Computed values

Q: What does HSEsol give for Cs4Cu2Ga2Li4S3Se5 (C2, no. 5)?
A: The volume per atom is 24.2 A^3/atom.

Q: What does r2SCAN+rVV10 give for MgMo3S4 (P1)?
A: The volume per atom is 17.8 A^3/atom.

Task: estimate the DFT-PBEsol result for BaZr2Ru3 (P4/mmm).
Answer: volume per atom 19.0 A^3/atom

Q: What does DFT-r2SCAN give for Lu2O2S (lutetium oxysulfide) (P-3m1, no. 164)?
A: The volume per atom is 15.5 A^3/atom.